Calculations on an N atom (bonded to N and O) of intact adsorbed N2O on pristine (001) facet of m-HfO2 (coverage 0.95 per nm²) with HSE06 ΔSCF on r2SCAN+rVV10 geometries (remark: its lab check passed, but had no case like this; the surface is metastable, as it has a lower form; less sure, as electrons probably drifted into a level that the hole pulls down) yield a BE(N 1s) relative to E_vac of the surface prior to adsorption (single-line experimental calibration) of 407.35 eV. Calculations on an N atom (in C8H24N4Ta; bonded to 2 C and Ta, and to Ir of the surface; one of 2 alike) of the adsorbed product of the step Ta(NMe2)5 → Ta(NMe2)4* + NMe2* on Ir(111) (clean surface) (coverage 0.98 per nm²) with RPBE ΔSCF on r2SCAN+rVV10 geometries (remark: its lab check passed, but had no case like this; the product may have lower forms) yield a N 1s core-level binding energy (CLBE, Fermi-level reference, aligned to one measured peak) of 398.29 eV. With r2SCAN ΔSCF on r2SCAN+rVV10 geometries, we obtain for an N atom (in C8H24N4Ta; bonded to 2 C and Ta; N-C 1.45 Å, N-Ta 1.95 Å) of the adsorbed product of the step Ge-H* + Ta(NMe2)5 → Ge-Ta(NMe2)4* + HNMe2 on H-covered Ge(100)-p(2×1) with all dimers doubly occupied (one H per dimer Ge) (coverage 0.78 per nm²) (remark: its lab check passed, but had no case like this; the product may have lower forms; less sure, as electrons probably drifted into a level that the hole pulls down) a BE(N 1s) relative to E_vac of the surface prior to adsorption (single-line experimental calibration) of 403.63 eV. Calculations on an N atom (in a molecule with no bond to the surface; bonded to 2 C and Si; accepting an H bond from O; one of 2 alike) of intact adsorbed SiMe2(NMe2)2 on hydroxylated alpha-phase Al2O3 (0001) with 15.3 × 10¹⁴ bridging OH groups per cm² (coverage 0.73 per nm²) with HSE06 ΔSCF on r2SCAN+rVV10 geometries (remark: its lab check passed, but had no case like this) yield a BE(N 1s) relative to E_vac of the surface prior to adsorption (single-line experimental calibration) of 403.24 eV. With HSE06 ΔSCF on r2SCAN+rVV10 geometries, we obtain for a surface N atom (bonded to 3 Al, and to Si of the adsorbate; 0.2 Å above the adsorbate-free surface's top heavy atom) beside the adsorbed product of the step Si2Cl6 → SiCl3* + SiCl3* (SiCl3 = trichlorosilyl) on bare, unpassivated (10-10) AlN (coverage 1.08 per nm²) (remark: its lab check passed, but had no case like this; the product may have lower forms) a BE(N 1s) relative to E_vac of the surface prior to adsorption (single-line experimental calibration) of 402.70 eV and a XPS chemical shift of N 1s from the substrate component of 1.58 eV. Calculations on an N atom (in C9H24N3Zr; bonded to 2 C and Zr) of the adsorbed product of the step Zr(NEtMe)4 → Zr(NEtMe)3* + NEtMe* on bare TiN(100) (coverage 0.86 per nm²) with PBEsol ΔSCF on r2SCAN+rVV10 geometries (remark: its lab check passed, but had no case like this; the product may have lower forms; the hole is probably overscreened in this small cell) yield a N 1s core-level binding energy (CLBE, Fermi-level reference, aligned to one measured peak) of 398.87 eV and a XPS chemical shift of N 1s from the substrate component of 1.44 eV. With r2SCAN ΔSCF on r2SCAN+rVV10 geometries, we obtain for an N atom (bonded to C and Mo, and to 2 Ru of the surface) of intact adsorbed Mo(NtBu)2(NMe2)2 on Ru(0001)-(2×2) with 0.25 ML of O in hcp sites (coverage 0.57 per nm²) (remark: its lab check passed, but had no case like this) a N 1s core-level binding energy (CLBE, Fermi-level reference, aligned to one measured peak) of 397.43 eV. Calculations on a surface N atom (bonded to 2 Si, and to Al of the adsorbate; 0.2 Å below the adsorbate-free surface's top heavy atom; N-Si 1.65 to 1.72 Å, N-adsorbate Al 2.21 Å) beside the adsorbed product of the step AlMe2(OiPr) → AlMe(OiPr)* + Me* on bare β-Si3N4 (0001) surface (coverage 0.67 per nm²) with HSE06 ΔSCF on r2SCAN+rVV10 geometries (remark: its lab check passed, but had no case like this; the surface is metastable, as it has a lower form; the product may have lower forms) yield a BE(N 1s) relative to E_vac of the surface prior to adsorption (single-line experimental calibration) of 402.82 eV and a XPS chemical shift of N 1s from the substrate component of 0.16 eV. With RPBE ΔSCF on r2SCAN+rVV10 geometries, we obtain for an N atom (in C6H18N3Ti; bonded to 2 C and Ti; one of 2 alike) of the adsorbed product of the step Ti(NMe2)4 → Ti(NMe2)3* + NMe2* on Ni(111) (clean surface) (coverage 1.20 per nm²) (remark: its lab check passed, but had no case like this; the product may have lower forms; the hole is probably overscreened in this small cell) a N 1s core-level binding energy (CLBE, Fermi-level reference, aligned to one measured peak) of 397.82 eV. With RPBE ΔSCF on r2SCAN+rVV10 geometries, we obtain for an N atom (in C6H18N3Ti; bonded to 2 C and Ti, and to Pt of the surface; one of 2 alike) of the adsorbed product of the step Ti(NMe2)4 → Ti(NMe2)3* + NMe2* on Pt(111) (clean surface) (coverage 0.94 per nm²) (remark: its lab check passed, but had no case like this; the program warned about the relaxation's electronic state; the product may have lower forms) a N 1s core-level binding energy (CLBE, Fermi-level reference, aligned to one measured peak) of 398.46 eV. With r2SCAN ΔSCF on r2SCAN+rVV10 geometries, we obtain for an N atom (in C2H8NSi; bonded to 2 C and Si) of reacted SiH3(NMe2) (split into C2H8NSi (on O) and H (on Si)) on dried a-SiO2 with strained, exposed Si atoms and 1.4 free OH groups per nm² (coverage 0.69 per nm²) (remark: its lab check passed, but had no case like this; one small patch, and a learned potential made the glass; the surface is metastable, as it has a lower form; other products may be lower) a BE(N 1s) relative to E_vac of the surface prior to adsorption (single-line experimental calibration) of 404.31 eV. With HSE06 ΔSCF on r2SCAN+rVV10 geometries, we obtain for an N atom (in C6H17HfN2O; bonded to 2 C and Hf; one of 2 alike) of the adsorbed product of the step O-Hf(NEtMe)3* + H2O → O-Hf(NEtMe)2(OH)* + HNEtMe (earlier: Hf(NEtMe)4 binds at O-H and loses NEtMe as HNEtMe) on amorphous Ta2O5 bearing 4.7 OH groups per square nanometer (coverage 0.79 per nm²) (remark: its lab check passed, but had no case like this; one small patch, and a learned potential made the glass; the surface is metastable, as it has a lower form; the product may have lower forms) a BE(N 1s) relative to E_vac of the surface prior to adsorption (single-line experimental calibration) of 402.13 eV.